Calculated properties

Calculations on a regular C-C bond with added N in interface model 4 of SiO<sub>2</sub> on the polar faces of 4H-SiC (1.1 Å into the 4H-SiC from interface 1, the Si face, (0001), of 4H-SiC against SiO2) with HISS (remark: one site in one model; the defect moves or rebonds away from this site; the passivant doesn't stay bonded at the defect; includes a wider rearrangement of the stack; not checked against measurements) yield an E<sub>b</sub>(N) at constant q = +1 (vs. free N atom, E<sub>b</sub> > 0 means bound) of 6.09 eV and a N binding energy E<sub>B</sub> w.r.t. the free atom in the p-type limit (E<sub>F</sub> at the VBM of 4H-SiC, positive means bound) of 4.87 eV.